compound	symmetry	case	functional	formation energy [eV]
InBAs₂	I-42d, no. 122	neutral V(In) center, In-rich conditions	r²SCAN+rVV10	3.1
Ca₁₅Ge₉O₃₂	P1, no. 1	neutral V(Ge) center, Ge-rich conditions	r2SCAN	1.8
BeCo2Al6O12	R-3m	neutral O vacancy, O-rich	r²SCAN+U	6.4
Mn₃O(SeO₃)₃	C2/m, no. 12	neutral V(O) center, O-rich conditions	r2SCAN	2.3
La₂Pd₂S	P-3m1, no. 164	neutral V(S) center, S-rich conditions	r2SCAN	4.8
Bi₄MgS₇	P-3m1, no. 164	neutral V(Bi) center, Bi-rich conditions	r²SCAN+rVV10	3.0
KBa₇Bi₄Sc₄O₂₄	P-43m, no. 215	neutral V(O) center, O-rich conditions	r2SCAN	0.1
Hf₃N₄	C2/m, no. 12	neutral V(N) center, N-rich conditions	r2SCAN	3.3